At the HSEsol level, CoMn in Pmma, No. 51 shows a lowest Γ-point phonon frequency excluding acoustic modes (imaginary reported as negative) of 167.4 cm⁻¹.
According to TM, AlNbW$_{2}$ in P4$_{2}$/mmc, No. 131 has a mean atomic volume of 16 A^3/atom.
At the WC level, In$_{2}$AuCu$_{5}$ in I4/mmm, No. 139 (constrained to the Pd$_{5}$AuIn$_{2}$ lattice) shows a density of electronic states g(E) within roughly 0.2 eV on either side of the Fermi level of 0.316 states/eV per atom.
According to HSE06+D3(BJ), ordered In$_{0.5}$Ga$_{0.5}$S in R3m, No. 160 has a calculated smallest direct gap of 1.979 eV, a m$_{h}$* (harmonic average over directions) of 0.431 m₀, a G$_{Hill}$ of 22.67 GPa, a Hill-averaged Young's modulus of 56.73 GPa, an elastic stiffness coefficient c$_{11}$ of 103.5 GPa and an elastic stiffness coefficient c$_{12}$ of 30.96 GPa.